* cubic TbCu4In (F-43m), Ag_Cu defect, 1 in 16: r²SCAN DOS within ~0.4 eV of EF 0.296 states/eV per atom, DOS spin polarization near EF -44.53 %, total spin magnetic moment of the cell 24.07 Bohr magnetons, maximum site-projected spin moment 5.850 Bohr magnetons
* V4Pt5Au (P4/mmm): PET-OMat-S (machine-learned potential) E_form -0.49 eV per atom
* InAl3As3Sb (R3m), (11-20) surface, 6.3 Å film: HSE06 conduction band minimum below the vacuum level 4.68 eV
* rhombohedral CoCu5Sn6 (R-3): PET-OMat-S (machine-learned potential) atomic volume 18.9 Å3/atom
* Ba2CN2Br2 (C2/m), (010) surface, 6.9 Å film: LDA (remark: doubtful: it includes the strain energy of another functional's geometry) E_surf 0.46 J m⁻²
* ZrCoC (P-62m), (10-10) surface, 10.3 Å film: r²SCAN E_surf 2.30 J m⁻²
* Hf4C3N, (110) thin film, about 11 Å thick ({100} on the underlying cubic axes), with Si for the outermost C: HSE06 workfunction 4.43 eV
* rhombohedral MnNiSTe (R3m): r2SCAN+rVV10 a 3.900 Å, lattice parameter c 18.62 Å
* Ag2In2GeO6 (C2/m): WC E_form -1.18 eV per atom
* FeCo2Ga4 (I4/mmm): PBEsol DOS spin polarization near EF -2.37 %, maximum site-projected spin moment 0.507 Bohr magnetons
* LiCu3TiTe4 (P-43m), neutral Te vacancy, 36-atom cell, from the pure elements: PBEsol formation enthalpy 3.49 eV
* tetragonal AgCo3CuAl3 (P4mm): r²SCAN a 3.037 Å, lattice parameter c 11.34 Å, mass density 6.813 g/cm³, ⟨dNN⟩ 2.519 Å, mean bond length at the Cu site for 10-fold coordination 2.510 Å
* NaAgV2O4F4 (P2/c): HSEsol theoretical width of the largest electronic gap close to EF 3.375 eV, theoretical energy separation between the highest filled and lowest empty states 3.375 eV
* L12 PdCu3, Mg_Pd defect, 1 in 8: PBEsol (remark: doubtful) DOS within ~0.4 eV of EF 0.314 states/eV per atom
* orthorhombic Pb2HgF6(0 0 1) slab (Immm), 12.2 Å film: PBEsol E_surf 0.26 J m⁻²
* La3Ir, (100) thin film, about 11 Å thick, with Y for the outermost La: PBEsol DOS within ~0.2 eV of EF 1.282 states/eV per atom